Computed values

Crystal, Method, Result
WB2 contact on ZnO(0001), r2SCAN, interface energy per unit area -0.04 J/m2
WNi4 contact on AlGaN2(0001), r2SCAN, interface energy per unit area 1.81 J/m2
CuGa2 contact on AlGaN2(0001), r2SCAN, interface energy per unit area 0.93 J/m2
TaAl3 contact on Ga2AsSb(110), r2SCAN, interface energy per unit area 1.30 J/m2
Ta2AlC contact on diamond(111), r2SCAN, interface energy per unit area 2.62 J/m2
LaB6 contact on InAlP2(001), r2SCAN, interface energy per unit area 0.81 J/m2
YB12 contact on α-Ga2O3(11-20), r2SCAN, interface energy per unit area -1.06 J/m2
V2Ga5 contact on AlGaN2(000-1), r2SCAN, interface energy per unit area 1.58 J/m2
ScPd3 contact on InAlAs2(001), r2SCAN, interface energy per unit area 0.55 J/m2
"C49-TiSi2 contact on Si(111), with Ge segregation", r2SCAN, interface energy per unit area 1.37 J/m2
interphase boundary between Ag and Os, r2SCAN, interface energy 1.757 J/m2; separation work per unit interface area 2.369 J/m2
Zr3In contact on 4H-SiC(000-1), r2SCAN, interface energy per unit area 0.38 J/m2
Ti2AlC contact on InGaP2(110), r2SCAN, interface energy per unit area -0.32 J/m2
Nb3Sn contact on H-terminated diamond(100), r2SCAN, interface energy per unit area 1.37 J/m2
PdTe contact on ZnO(0001), r2SCAN, interface energy per unit area 1.21 J/m2
YZn3 contact on AlSb(110), r2SCAN, interface energy per unit area 0.35 J/m2
TaIr3 contact on Si(110), r2SCAN, interface energy per unit area 0.07 J/m2
ReB2 on AlN(10-10), r2SCAN, interface energy per unit area 3.26 J/m2
La2Sb contact on Si(111), r2SCAN, interface energy per unit area -0.22 J/m2
Sc on 6H-SiC(0001), r2SCAN, interface energy per unit area -0.42 J/m2
ScGa2 on α-Ga2O3(0001), r2SCAN, interface energy per unit area -1.84 J/m2
Y2Au contact on AlAs(110), r2SCAN, interface energy per unit area -0.62 J/m2
Tl contact on GaAs(110), r2SCAN, interface energy per unit area 0.69 J/m2
YGa6 contact on GaP(100), r2SCAN, interface energy per unit area 0.35 J/m2